Calculated properties

Formula	Space group	Method	E_f [eV atom⁻¹]	observed
Y2MgPd2	#127	r2SCAN	-0.8	-
Co8Si	#139	r2SCAN	-0.1	-
La3ScO	Pm-3m	r2SCAN+rVV10	-1.3	-
beta-V2O5	-	r2SCAN+rVV10	-2.5	V2O5 (orthorhombic, Pmmn): formation enthalpy = -1551 kJ/mol (298 K)
Y3Si5	#190	r2SCAN	-0.7	-
NaV3(SO4)2(OH)6	R-3m	r2SCAN+U	-1.8	-
V3S4	#12	r2SCAN	-1.3	-
CaFe3Ti4O12	Im-3	HSE06	-2.7	-
AsPO5	P212121	r2SCAN+rVV10	-1.8	-
GaAlSnTe	Cc	r2SCAN+rVV10	-0.2	-
Ta2N	#164	r2SCAN	-0.9	Ta2N (phase not stated): formation enthalpy = -270.9 kJ/mol, or -0.9359 eV/atom (298 K)
Zn4SeS3	#31	r2SCAN+rVV10	-0.9	-
Ho6YSe8	#225	r2SCAN+rVV10	-2.1	-
BeInGaSe4	#82	r2SCAN	-0.8	-
Zr2NiGa3	#166	r2SCAN	-0.6	-
corundum-type Mg4Ta2O9	P-3c1	r2SCAN	-3.1	-